Simulation summary

Task: estimate the HSE06+D3(BJ) result for Al₃Cl₄O₄V in Fmm2 (using the Sc₃VO₄Cl₄ cell parameters).
Answer: softest optical mode frequency at q = 0 (negative if unstable) 79.21 cm^-1

Task: estimate the LDA result for GeS2 in P21/c.
Answer: softest optical mode frequency at q = 0 (negative if unstable) 66.56 cm^-1

Task: estimate the PET-OMat-S (machine-learned potential) result for BaCaN₄ in C2 ((001) biaxial strain, ε = -2%).
Answer: softest optical mode frequency at q = 0 (negative if unstable) 110.8 cm^-1

Task: estimate the PBEsol result for Ba₂Cd₃Ge₄Zn in C222 (using the Ba₂MgCd₃Ge₄ cell parameters).
Answer: softest optical mode frequency at q = 0 (negative if unstable) 20.22 cm^-1

Task: estimate the PBEsol result for H₃Na₂Rb in Immm.
Answer: softest optical mode frequency at q = 0 (negative if unstable) 74.05 cm^-1, mean electronic dielectric constant ε∞ 3.099 and n∞ (orientational average) 1.760

Q: What does PBEsol give for Ta2MoPt in Fm-3m?
A: The softest optical mode frequency at q = 0 (negative if unstable) is 113.4 cm^-1.

Task: estimate the PET-MAD-S 1.6 (machine-learned potential) result for Al₂AsBi₂In in P3m1 (using the InAl₂AsSb₂ cell parameters).
Answer: softest optical mode frequency at q = 0 (negative if unstable) 26.91 cm^-1

Task: estimate the PBEsol result for CuInSb in F4̄3m.
Answer: softest optical mode frequency at q = 0 (negative if unstable) 108.2 cm^-1 and electronic mean free path ℓ at 300 K 9.430 nm

Task: estimate the r2SCAN result for NaSeTeY in I2₁2₁2₁ ((001) biaxial strain, ε = +1.6%).
Answer: softest optical mode frequency at q = 0 (negative if unstable) 57.80 cm^-1, mean electronic dielectric constant ε∞ 5.136 and n∞ (orientational average) 2.266

Task: estimate the PBEsol result for Hf3Au6Zn2Ga in Immm.
Answer: softest optical mode frequency at q = 0 (negative if unstable) 20.57 cm^-1

Q: What does HSE06 give for hcp Ag ((112̄0) biaxial strain, ε = +2%)?
A: The softest optical mode frequency at q = 0 (negative if unstable) is 58.76 cm^-1.

Q: What does PBEsol give for Sc2O2Se in P-3m1?
A: The softest optical mode frequency at q = 0 (negative if unstable) is 149.8 cm^-1, the mean electronic dielectric constant ε∞ is 7.319, the Tr(κL)/3 at 300 K is 12.52 W/m-K, the lattice thermal conductivity κ⊥ (normal to c) at 300 K is 13.38 W/m-K, the phonon thermal conductivity along the c-axis at 300 K is 10.79 W/m-K and the Tr(κL)/3 at 300 K with zero isotopic mass variance is 12.95 W/m-K.

Q: What does PET-OMAD-S (machine-learned potential) give for PbGe3 in I-42d (on the lattice of SnGe3)?
A: The softest optical mode frequency at q = 0 (negative if unstable) is 30.26 cm^-1.

Task: estimate the PBEsol+D3 result for cubic MgO₂ ((001) biaxial strain, ε = -4.5%).
Answer: softest optical mode frequency at q = 0 (negative if unstable) 189.8 cm^-1

Task: estimate the PBEsol result for Al₂CuLiSe₄ in I4̄.
Answer: softest optical mode frequency at q = 0 (negative if unstable) 64.38 cm^-1

Q: What does PBEsol give for RbLi2Bi in Fm-3m?
A: The softest optical mode frequency at q = 0 (negative if unstable) is 81.07 cm^-1.